Calculations on the (011) surface plane of zinc silicate (Imma) with r2SCAN yield an ionization potential of 6.72 eV.

With r2SCAN, we obtain for the (001) surface plane of Ba$_2$Si(BF$_4$)$_2$F$_6$ (C2/m) an ionization potential of 10.83 eV.

Calculations on the (100) surface plane of BeB$_2$C$_2$ (Pmmn) with r2SCAN yield an ionization potential of 3.70 eV.

Calculations on the (010) surface plane of Na$_3$FeAs$_2$ (Ibam) with r2SCAN yield an ionization potential of 2.51 eV.

Calculations on the (100) surface of Zn3Fe2SiS8 (P-4) with r2SCAN yield an ionization potential of 6.27 eV.

With r2SCAN, we obtain for the (11$\bar{2}$0) surface plane of BeB$_2$O$_4$ (R$\bar{3}$) an ionization potential of 5.81 eV.

Calculations on the (011) surface plane of titanium dioxide (Pnma) with r2SCAN yield an ionization potential of 8.17 eV. When TiO2 (anatase, I41/amd) is measured, the ionisation energy is 7.3 eV (valence band maximum relative to vacuum).

Calculations on the (010) surface plane of Mg$_2$(CH$_2$O$_2$N)(BO$_3$) (Ama2) with r²SCAN+rVV10 yield an ionization potential of 6.26 eV.

Calculations on the (101) surface plane of BaB$_2$C$_2$ (I4/mcm) with r2SCAN yield an ionization potential of 3.09 eV.

Calculations on the (100) surface of FeMoF6 (C2/m) with r²SCAN+U yield an ionization potential of 7.67 eV.

With r2SCAN, we obtain for the (11$\bar{2}$0) surface plane of MgZnO$_2$ (P3m1) an ionization potential of 5.83 eV.

Calculations on the (0001) surface of O1-NiO2 (P-3m1) (no spin) with r²SCAN+rVV10 yield an ionization potential of 8.48 eV.

With r2SCAN, we obtain for the (01$\bar{1}$2) surface plane of lanthanum yttrium oxide (R$\bar{3}$) an ionization potential of 4.31 eV.

Calculations on the (111) surface plane of fluorite-type strontium chloride with r2SCAN yield an ionization potential of 7.57 eV.

With r2SCAN, we obtain for the (001) surface plane of NaAl(SeO$_4$)$_2$ (C2/m) an ionization potential of 6.89 eV.

With r2SCAN, we obtain for the (01$\bar{1}$1) surface plane of Mn$_3$ReO$_8$ (P$\bar{3}$m1) an ionization potential of 5.88 eV.